LaNbS₄ in I4₁/a
functional: TASK
hole mass (harmonic mean over directions): 1.220 m_e

HfGeO₄ in Cm
functional: LAK
remark: doubtful
hole mass (harmonic mean over directions): 7.386 m_e

C7H4Cl2O in P21, +1.5% biaxial strain in the (001) plane
functional: r2SCAN+D3(BJ)
remark: doubtful
hole mass (harmonic mean over directions): 2.799 m_e

CsIn₄I₅ in R3̄m
functional: vdW-DF3-opt2
hole mass (harmonic mean over directions): 0.608 m_e

HfZr₂S₅Te in P1, biaxial ε∥ = +1%, (001) plane
functional: rev-vdW-DF2
hole mass (harmonic mean over directions): 0.711 m_e
energy relative to the unstrained cell: 1.910 meV/atom
mean in-plane stress, positive in tension: 1.337 GPa

SiBr₄ in C2/c
functional: rev-vdW-DF2
remark: doubtful
hole mass (harmonic mean over directions): 2.478 m_e

C6H2B2Cl2Se4 in P-1, -3% biaxial strain in the (001) plane
functional: BEEF-vdW
remark: doubtful
hole mass (harmonic mean over directions): 2.217 m_e

Sr₂IrO₄ in P4/mmm
functional: DFT (PBEsol)
remark: doubtful: the gap is so narrow that the bands may be inverted
hole mass (harmonic mean over directions): 0.584 m_e

PbH₃BrClF in Pnma
functional: DFT-LDA
hole mass (harmonic mean over directions): 2.573 m_e

Sr₃PbO₄ in Pm3̄m
functional: PBEsol+U
hole mass (harmonic mean over directions): 0.161 m_e
shear modulus (Hill average): 54.20 GPa
Young's modulus (Hill average): 137.0 GPa
elastic constant C11: 184.3 GPa
elastic constant C12: 52.61 GPa

Mg₂La₃LuO₈ in Amm2
functional: DFT (PBEsol)
hole mass (harmonic mean over directions): 1.831 m_e

Te2O2SeS in Pm
functional: r2SCAN+D3(BJ)
hole mass (harmonic mean over directions): 0.728 m_e
median energy of the optical transitions: 4.199 eV

Hg₂MgZnSe₄ in Ama2
functional: DFT (r2SCAN)
hole mass (harmonic mean over directions): 0.160 m_e
energy relative to the I-4 order: 0.711 meV/atom

Cs₂NaCoC₆N₆ in Fm3̄m, +3.6% (001) biaxial strain, out-of-plane dimension fixed
functional: DFT (r2SCAN)
remark: doubtful
hole mass (harmonic mean over directions): 5.182 m_e

KBa2O6I in R-3, +1.6% uniaxial strain along [11-20], other dimensions held
functional: vdW-DF-cx
remark: doubtful
hole mass (harmonic mean over directions): 2.485 m_e

Al₂Ti₂O₇ in Fd3̄m
functional: DFT (r2SCAN)
hole mass (harmonic mean over directions): 0.998 m_e

InGa₅Te₃Se₃ in Cm, biaxial ε∥ = +0.5%, (001) plane
functional: rev-vdW-DF2
hole mass (harmonic mean over directions): 0.285 m_e

BaSrO₄ in C2/m, 12 GPa
functional: DFT (PBEsol)
hole mass (harmonic mean over directions): 2.333 m_e
shear modulus (Hill average): 55.14 GPa
Young's modulus (Hill average): 145.8 GPa
Poisson's ratio (Hill average): 0.322
longitudinal speed of sound in a polycrystal: 5.934 km/s

GeIn₂S₄ in C2/m
functional: DFT (r2SCAN)
remark: doubtful
hole mass (harmonic mean over directions): 0.380 m_e

ScGe2SbTe5 in P3m1
functional: optPBE-vdW
hole mass (harmonic mean over directions): 0.178 m_e

ZnTiBr₆ in Fm3̄m
functional: PBEsol+U
remark: doubtful
hole mass (harmonic mean over directions): 0.955 m_e

Rb₂CaSn₂Se₄ in C2/m
functional: DFT (PBEsol)
remark: doubtful
hole mass (harmonic mean over directions): 0.510 m_e

Zn2Cd6S7Se in P3m1
functional: GLLB-SC
hole mass (harmonic mean over directions): 0.530 m_e

BaS in Pm-3m, at 3 GPa
functional: DFT (PBEsol)
remark: doubtful
hole mass (harmonic mean over directions): 0.408 m_e